First-principles data

- BaHg4F12 [Im-3m]: DFT (r2SCAN) minimum Hg–F interatomic distance 2.21 Å, minimum Ba–F interatomic distance 2.84 Å